DFT results

With r²SCAN+rVV10, we obtain for the LaGa2(10-12) [P6/mmm]/ZnSnSb2(110) [I-42d] interface (remark: this method failed a lab check: work of separation) a work of separation of 1.74 J/m².
With r²SCAN+rVV10 with HSE06 band edges, we obtain for an AgInSe2(101) [I-42d]/SiO2(10-10) [P3221] heterostructure a valence offset (film less substrate) of 3.39 eV and a conduction offset (film less substrate) of -3.59 eV.
With r²SCAN+rVV10 with HSE06 band edges, we obtain for P-31m Ta2N(10-10) on Fm-3m CaF2(110) (remark: this method failed a lab check: a barrier's change between two metals on one substrate) an electron barrier of 2.71 eV and a hole barrier of 6.79 eV.
With r²SCAN+rVV10, we obtain for Im-3m Li(100) on Fm-3m ThGe(100) a work of separation of 1.26 J/m², a shortest distance across of 2.69 Å and a contact potential of -0.805 eV.
Calculations on the K2SiF6(111) [Fm-3m]/SnO2(101) [P42/mnm] interface with r²SCAN+rVV10 yield a work of separation of 0.368 J/m², a shortest distance across of 2.80 Å and an interface dipole of -0.404 eV.
With r²SCAN+rVV10, we obtain for the FeP2(010) [Pnnm]/GaAs(110) [F-43m] interface, fit 2 a work of separation of 1.12 J/m², a shortest distance across of 2.30 Å and an interface dipole of 0.250 eV.
With r²SCAN+rVV10 with HSE06 band edges, we obtain for a Ti(10-10) [P63/mmc] contact to Ba2ZrO4(001) [I4/mmm] (remark: this method failed a lab check: a barrier's change between two metals on one substrate) an electron barrier of 0.198 eV and a hole barrier of 4.41 eV.
Calculations on ZnAlAsS (R3m) with r2SCAN yield a shear modulus of 40 GPa and a Young's modulus of 102 GPa.
Calculations on the InxGa1−xN (x = 0.0625)/InxGa1−xN (x = 0.1875) interface, pseudomorphic on ZnO(0001) with HSE06+SOC yield an electron barrier from the first layer into the second of -0.310 eV, a calculated first layer's gap of 2.90 eV and a calculated second layer's gap of 2.40 eV.
Calculations on La2SnSe (R-3m) with r²SCAN+rVV10 yield a density of 6.17 g/cm³, an energy above competing phases of 43 meV/atom, a cohesive energy of 5.23 eV/atom and a states at Fermi level of 0.30 per eV per atom.
With r²SCAN+rVV10, we obtain for the LaS(100) [Fm-3m]/La2O2Te(103) [I4/mmm] interface (remark: this method failed a lab check: work of separation) a work of separation of 0.984 J/m².
With a dielectric-dependent hybrid+SOC, we obtain for the β-AlGaO3/β-Al0.5In0.25Ga1.25O3 interface, pseudomorphic on β-Ga2O3(001) an electron barrier from the first layer into the second of -0.720 eV, a calculated first layer's gap of 6.04 eV and a calculated second layer's gap of 5.16 eV.
Calculations on the TiSi(110) [Pnma]/CaS(100) [Fm-3m] interface with r²SCAN+rVV10 yield a shortest distance across of 2.45 Å and an interface dipole of 0.979 eV.
With r²SCAN+rVV10, we obtain for the Sr3SnO(110) [Pm-3m]/BN(110) [F-43m] interface (remark: this method failed a lab check: work of separation) a work of separation of 0.710 J/m².
Calculations on the ScSb(100) [Fm-3m]/Ca4P2O(001) [I4/mmm] interface with r²SCAN+rVV10 (remark: this method failed a lab check: work of separation) yield a work of separation of 0.627 J/m².
Calculations on Pnma LaScO3(100) on Immm Na2PtO2(001) with r²SCAN+rVV10 with HSE06 band edges yield a valence offset (film less substrate) of -2.20 eV and a conduction offset (film less substrate) of 0.445 eV.